Crystal  Symmetry  Case  expt.  Theory  Remark  Result
Ga8TeSe5S2  P3m1  neutral Se interstitial, 48-atom cell, from the pure elements  -  r2SCAN+rVV10+SOC  doubtful: it includes the strain energy of another functional's geometry  defect formation energy 0.74 eV
YbPb3  Pm-3m  -  band gap 0 eV (L1_2, a metal, no gap)  HISS+SOC  -  calculated band gap 0.00 eV
tetragonal Al$_{2}$GeS  I$\bar{4}$2d, tetragonal  -  -  r²SCAN  -  calculated smallest direct gap 1.829 eV
tetragonal CoFe$_{2}$B$_{2}$  P4/mbm, tetragonal  -  -  HSE06  -  density of states within about 0.2 eV of the Fermi level 0.187 states/eV per atom; spin polarisation near the Fermi level -22.14 %; largest spin moment on one atom 2.651 μB
tetragonal In$_{2}$ScYN$_{4}$  P4mm, tetragonal  point defect Hg$_{\mathrm{In}}$ (site 1 of 2), 1 in 8  -  SCAN+rVV10  doubtful: the moment doesn't fit the electron count, so bands are partly filled on this k-mesh  net spin moment of the cell 0.875 μB; largest spin moment on one atom 0.140 μB
SrZrPt2  -  (110) film, about 10 Å thick (on the ordered crystal's own axes), with Ca for the outermost Sr  -  HSE06  -  calculated band gap 0.00 eV
rhombohedral Zn$_{4}$AgAu$_{2}$  R$\bar{3}$m, rhombohedral  -  -  GGA-PBEsol  -  density of states within about 0.2 eV of the Fermi level 0.263 states/eV per atom; shear modulus (Hill average) 23.46 GPa; Young's modulus (Hill average) 65.79 GPa; elastic constant C11 165.4 GPa; elastic constant C12 110.4 GPa; elastic constant C13 79.33 GPa
monoclinic PtRh$_{3}$Mn  P2$_{1}$/m, monoclinic  -  -  r²SCAN  not the ground state  density of states within about 0.2 eV of the Fermi level 1.062 states/eV per atom; spin polarisation near the Fermi level 17.29 %; shear modulus (Hill average) 111.0 GPa; Young's modulus (Hill average) 285.4 GPa; largest spin moment on one atom 3.904 μB; Poisson's ratio (Hill average) 0.285
LaNi6Cu6  C2/m  neutral Cu vacancy (site 3 of 3), 26-atom cell  -  HSE06  -  density of states within about 0.4 eV of the Fermi level 0.398 states/eV per atom
(110)-oriented tetragonal In$_{3}$PtSc$_{4}$ surface  P4/mmm, tetragonal  9.1 Å film  -  HSE06  -  work function 3.69 eV
tetragonal Zn$_{4}$SrGe$_{3}$  P4/mmm, tetragonal  -  -  BEEF-vdW  -  density of states within about 0.4 eV of the Fermi level 0.223 states/eV per atom
CaYAgS3  P21/m  -  -  mBEEF  -  hole mass (harmonic mean over directions) 0.646 m_e
monoclinic Sn$_{3}$ZrSe$_{8}$  P2/m, monoclinic  -  -  r2SCAN+rVV10  -  calculated widest gap near the Fermi level 0.294 eV; calculated gap between filled and empty levels 0.294 eV
(010)-oriented orthorhombic ordered Sc$_{0.6}$Ga$_{0.2}$Al$_{0.2}$N surface  Imm2, orthorhombic  4.4 Å film  -  GGA-PBEsol  -  electron affinity 2.88 eV
monoclinic La$_{6}$As$_{2}$S  C2/m, monoclinic  -  -  HSE06  -  calculated band gap 0.00 eV
monoclinic BiCd$_{2}$Ag$_{3}$O$_{6}$  C2/m, monoclinic  -  -  v2-sregTM  -  density of states within about 0.4 eV of the Fermi level 0.213 states/eV per atom
monoclinic ordered HfS$_{0.5}$Se$_{1.5}$  P2$_{1}$/m, monoclinic  two-dimensional structure, 1 layer  -  rVV10  -  ionization energy 5.80 eV
monoclinic ordered Sn$_{0.75}$Si$_{1.25}$GeC  Cm, monoclinic  -  -  LDA  doubtful: it includes the strain energy of another functional's geometry  energy of formation 0.30 eV/atom
monoclinic Ga$_{3}$SiCN$_{3}$  Pm, monoclinic  -  -  r²SCAN  -  bulk modulus 203 GPa
GaAl6BN8  F-43m  neutral Li interstitial, 32-atom cell  -  r2SCAN+SOC  doubtful  net spin moment of the cell 0.064 μB; largest spin moment on one atom 0.038 μB
Zr2Ru3NiGe3  Amm2  -  -  WC  doubtful: it includes the strain energy of another functional's geometry  energy of formation -0.54 eV/atom
monoclinic SnSi$_{5}$Ge$_{6}$  P2, monoclinic  neutral point defect Va$_{\mathrm{Si}}$ (site 1 of 3), 24-atom cell, from the pure elements  -  r²SCAN  -  defect formation energy 2.57 eV
Pt2AsN3  P21  -  -  r²SCAN  doubtful: it includes the strain energy of another functional's geometry  energy of mixing from PtN2 and PtAs2 in the Pa-3 structure 307.3 meV/atom
LaAgOSe  P4/nmm  neutral H interstitial, 32-atom cell, from the pure elements  -  HSE06  doubtful: it includes the strain energy of another functional's geometry  defect formation energy 2.39 eV
Ag3BrI2  Imm2  (010) surface, 13.5 Å film  -  LDA  -  calculated smallest direct gap 1.463 eV
monoclinic Sc$_{2}$LaMg$_{9}$  C2/m, monoclinic  point defect Zr$_{\mathrm{Sc}}$, 1 in 6  -  LDA  -  density of states within about 0.4 eV of the Fermi level 0.881 states/eV per atom
monoclinic SnVS$_{4}$  P2/c, monoclinic  neutral point defect S$_{\mathrm{Sn}}$, 24-atom cell, from the pure elements  -  SevenNet-0 (machine-learned potential)  doubtful: it includes the strain energy of another functional's geometry  defect formation energy 2.48 eV
(010)-oriented monoclinic BiTl$_{5}$Te$_{4}$ surface  C2/m, monoclinic  9.0 Å film  -  HSE06  -  electron affinity 3.42 eV
monoclinic InSn$_{2}$SbTe$_{5}$  P2$_{1}$, monoclinic  -  -  r²SCAN  doubtful: the k-points may have missed a band edge, or a crossing of bands  hole mass (harmonic mean over directions) 0.424 m_e
tetragonal Sn$_{2}$ZnPt$_{9}$  P4/mmm, tetragonal  neutral point defect Sn$_{\mathrm{Pt}}$ (site 4 of 4), 24-atom cell, from the pure elements  -  r2SCAN+SOC  doubtful: it includes the strain energy of another functional's geometry  defect formation energy -0.02 eV
hexagonal In$_{2}$Pt$_{3}$  P6$_{3}$/mmc, hexagonal  point defect Tl$_{\mathrm{In}}$ (site 2 of 3), 1 in 16  -  MACE-MPA-0 (machine-learned potential)  -  substitution energy 0.96 eV
Sc3PdGa2  P4/mmm  -  -  r²SCAN  -  volume 18.4 Å³/atom